First-principles data

We ran r²SCAN-D4//ωB97X-D3(BJ) on the gas-phase dissociative ionization e⁻ + TaMeCl4 → TaCl4 + CH3⁺ + 2 e⁻ (remark: not checked against measurements) and found that its 0 K thermochemical limit for the reaction is 12.41 eV. We ran a collision-limit estimate on PBE0-D3(BJ) on the gas-phase reaction WF5(NHMe) → WF5 + NHMe (remark: not checked against measurements) and found that its log10 of the upper limit to the high-pressure-limit rate constant (s⁻¹) at 200 °C is -14.2, its log10 of the upper limit to the high-pressure-limit rate constant (s⁻¹) at 300 °C is -8.2 and its log10 of the upper limit to the high-pressure-limit rate constant (s⁻¹) at 400 °C is -4.1. When dissociative electron attachment to gas-phase AlBrI2 yielding Br⁻ and AlI2 is calculated with PBE0-D3(BJ)//ωB97X-D3(BJ) (remark: not checked against measurements), the 0 K thermochemical limit for the reaction is 0.76 eV. When a Cl atom (in Cl3MoO; bonded to Mo; accepting an H bond from O; one of 3 alike) of the adsorbed product of the step O-H* + MoOCl4 → O-MoOCl3* + HCl on hydroxylated α-Al2O3(0001), with 15.3 bridging OH per nm² (coverage 0.73 per nm²) is calculated with PBEsol ΔSCF on r²SCAN+rVV10 geometries (remark: its lab check passed, but had no case like this; the product may have lower forms), the E_B(Cl 2p3/2) (adsorbate-free surface E_vac = 0, calibrated to one experimental line) is 202.13 eV. We ran ωB97M-V//ωB97X-D3(BJ) on the gas-phase ion-pair formation e⁻ + Ni(CO)3(PMe3) → Ni(CO)2(PMe3)⁻ + CO⁺ + e⁻ (remark: not checked against measurements; the double hybrid and the other functionals disagree) and found that its 0 K thermochemical limit for the reaction is 15.07 eV. We ran B2GP-PLYP-D3(BJ)//ωB97X-D3(BJ) on the gas-phase dipolar dissociation e⁻ + NiCl2(AsH3) → NiCl2⁻ + AsH3⁺ + e⁻ (remark: not checked against measurements) and found that its 0 K thermochemical limit for the reaction is 6.92 eV. When the point defect Cu_Cd in wurtzite cadmium sulphide (P6_3mc, hexagonal) is calculated with hybrid DFT (HSE06) (remark: a charge may not be stable; a lower state may be missing; this method missed its lab check on levels), the 300 K emission peak width (FWHM) for capture of a CBM electron by the 0 charge state is 0.29 eV. When MoCl4 + N2H4 → Mo(NH2)2Cl4 (gas phase, oxidative addition) is calculated with PW6B95-D3(BJ)//ωB97X-D3(BJ) (remark: the same calculation in ωB97M-V missed its lab check on transition metals' reaction enthalpies; the path may end in a higher isomer of the product), the ΔH_rxn at 298 K is -73.1 kJ mol⁻¹. When the reaction SiCl3OC(CH3)(CHC(CH3)(O))* → SiCl2OC(CH3)(CHC(CH3)(O))* + Cl* on Ni/Si-terminated NiSi(111) is calculated with harmonic transition-state theory on r²SCAN+rVV10//rev-vdW-DF2 (remark: the same calculation in rev-vdW-DF2 missed its lab check on barriers; the saddle is mainly another motion than the bond's breaking), the log10 γ at 300 °C, γ = reaction probability per gas-surface collision is 0.0. We ran r²SCAN+rVV10 on an O atom (bonded to 2 H, and to Ti of the surface) of intact adsorbed H2O on bare (100) face of TiN (adsorbate coverage of 0.86 per nm²) and found that its bonded O–H distance is 0.97 Å, its adsorbate–surface O–Ti bond length is 2.29 Å and its height relative to the topmost heavy atom of the surface before adsorption is 2.2 Å. We ran DFT (r2SCAN) on CaNi2Si (P63/mmc) (remark: not checked against measurements) and found that its Ca s-orbital share of the PDOS at E_F is 5 %, its Ca p contribution to the projected density of states at the Fermi level is 2 %, its Ca d-state weight in the summed PDOS at E_F is 5 %, its Ni s-orbital share of the PDOS at E_F is 11 %, its Ni p contribution to the projected density of states at the Fermi level is 6 % and its Ni d-state weight in the summed PDOS at E_F is 48 %. We ran rev-vdW-DF2 on the elementary step cyclo[CH(SiH)CHCHCHCH]_ads → Cp_ads + SiH_ads at the silicon-terminated CoSi2(111) surface (remark: not checked against measurements) and found that its reaction energy with each species adsorbed separately is -0.03 eV. When one HF molecule in porous organosilicate glass (SiCOH) with a CH3:Si ratio of 2:3 (Si27C18O45H54 model) (bottleneck geometry for a single cell: centre to nearest atom of the empty glass 2.26 Å, shortest guest–glass separation H···H 2.10 Å) is calculated with r²SCAN+rVV10 (remark: the glass is a bond-switching model; one of the path's saddles is unconfirmed, so the barrier may be too low; a lower path may be missing), the hop distance over the barrier is 1.1 Å, the greatest start-to-end displacement of an atom of the glass matrix in the activated hop is 0.7 Å, the E_m of that single hop from its higher-energy site (coarser settings) is 0.10 eV and the hopping barrier for that one jump from its deeper minimum, using coarser settings is 0.18 eV. When interstitial hydrogen in amorphous InGaZnO4 quenched at 3 K/ps is calculated with hybrid DFT (HSE06) (remark: a learned potential made the glass; not checked against measurements; only 11 of 32 sites gave a value; in r2SCAN it would probably ionise first at some sites; a larger cell would probably lower r2SCAN's barrier at most sites), the site-to-site standard deviation of the minimum single-hop barrier from metal-bound H to a hydroxyl, q = -1 is 0.47 eV. We ran r²SCAN+rVV10 on the reaction Si-O + H2 → Si-H + H-O of one molecule with one Si-O bond in amorphous Si28B6P4O75 (BPSG, 3 B : 2 P : 14 Si) (lowest value found among bonds of this type) (remark: this method missed its lab check on reaction energies; the glass is a bond-switching model; includes a lasting rearrangement of the glass) and found that its reaction energy relative to the gas-phase molecule and the pristine glass (negative = exothermic) is 0.49 eV. When the removal of one surface atom as H2O(g) on restructured a-SiO2 with F after adsorption of 2.8 HF molecules per nm² (surface unit cell of 1.45 nm²) is calculated with HSE06//r²SCAN+rVV10 (remark: not checked against measurements; a rebuilt layer, which a real surface needn't reach; an upper bound; one patch of a glass that a learned potential made), the energy required for removal at the least strongly held site found, any ligands being taken from the surface is 0.38 eV. We ran r²SCAN+rVV10//rev-vdW-DF2 on the reaction CH2CHNCH2* → CH2CNCH2* + H* on Si-terminated NiSi2(111) (remark: not checked against measurements) and found that its reaction energy with each species adsorbed separately is 0.57 eV. We ran rev-vdW-DF2 on the step in which adsorbed CHCHCCHC and adsorbed O react to give adsorbed CCHCCHC and adsorbed OH on Ni(111) (remark: not checked against measurements) and found that its reaction energy with each species adsorbed separately is 0.34 eV. When the MoI dissociation step (MoI(a) → Mo(a) + I(a)) on Mo(110) with an existing silicon adlayer of 14.3 atoms/nm² (1.12 nm² surface supercell) is calculated with optB88-vdW//rev-vdW-DF2 (remark: the same calculation in rev-vdW-DF2 missed its lab check on clean surfaces' barriers; the surface itself rearranges; an adsorbed state may be short-lived; the layer rearranges into a higher form than its reference, and a lower one may exist; the top lies below the separated reactants or products), the activation barrier relative to the adsorbed reactant is 0.19 eV. When a 4-layer stack of BN in Ab Ca Bc Cb stacking (sites lettered from the bottom, anions in capitals) is calculated with DFT (LDA) (remark: not checked against measurements), the energy of the valence band top measured from the vacuum level above is -6.134 eV and the CBM vs. vacuum (top surface) is -2.089 eV. When an O atom (bonded to 4 In; 2.81 Å from the defect) at interstitial H (charge -1; as H on metal; nearest metals In at 1.7 Å, In at 2.2 Å, Zn at 2.3 Å, Zn at 3.4 Å and In at 3.5 Å) in a-In–Ga–Zn–O with cation ratio In:Ga:Zn = 10:1:1 is calculated with HSE06 on r²SCAN geometries (remark: such values missed their lab check; a learned potential made the glass; usually not the lowest form at this charge; includes a lasting rearrangement of the glass), the oxygen-17 quadrupolar coupling C_Q is 2.37 MHz. When a Zn atom (bonded to 4 O at 1.87 to 2.00 Å) in a-In–Ga–Zn–O with cation ratio In:Ga:Zn = 5:1:3 (quenched structure 2, no defects) is calculated with r²SCAN with semicore states (remark: such values missed their lab check; a learned potential made the glass), the QCC C_Q for Zn-67 is -23.2 MHz. We ran DFT (r2SCAN) on Te at the Σ5 (310)[001] symmetric tilt grain boundary in fcc Cu (substituting on the most compressed Cu site, one solute atom per 0.81 nm²) (remark: this method missed its lab check) and found that its segregation energy relative to a substitutional site in bulk Cu (negative = favorable segregation) is -0.75 eV. When acid attack by aqueous H3O⁺ on the silicon nitride model cluster Si(NH2)3-N(SiH3)2 with hydrolysis of its Si–N bond (3 additional explicit water molecules, 1 M etchant, associative mechanism) is calculated with ωB97M-V/SMD//B3LYP-D4 (remark: this method missed its lab check), the electronic energy of adduct INT3 minus the sum of the electronic energies of the isolated reactants is -191.4 kJ mol⁻¹, the electronic energy of the 4th TS (H is transferred) minus the sum of the electronic energies of the isolated reactants is -117.8 kJ mol⁻¹, the E_rel of intermediate 4 (adduct, electronic energy, zero at isolated reactants) is -118.8 kJ mol⁻¹, the electronic energy of the fifth transition state relative to the separated reactants (H transfer) is -108.3 kJ/mol, the ΔE_elec of the adduct Int5 relative to infinitely separated reactants is -128.8 kJ mol⁻¹ and the electronic energy of the sixth transition state relative to the separated reactants (Si-N breaks) is -119.9 kJ/mol.